Computed values

Calculations on W(NtBu)2(NMe2)2 adsorbed on amorphous Al2O3 with 7.2 F per nm² (coverage 0.45 per nm², intact) with r2SCAN+rVV10 (remark: one small patch, and a learned potential made the glass; the surface is metastable, as it has a lower form) yield a shortest bond from adsorbate N to surface Al of 2.00 Å, a largest change in W-N bond length on adsorption of 0.152 Å and a largest change in C-N bond length on adsorption of 0.061 Å.

Calculations on an Ir_Si center in quartz (SiO₂) (space group P3₂21, No. 154) (charge -2, spin 1/2, about C1 symmetry, nucleus: Ir with 4 O at 1.98 to 2.05 Å, part of the defect and with the most spin) with DD-PBE0 on HSE06 geometries (remark: transition-metal guests' couplings missed their lab check; the orbital term is left out, and may be large; the isotropic part lacks core polarization) yield an axial ¹⁹³Ir hyperfine coupling b (A∥ = a + 2b) of -23.2 MHz.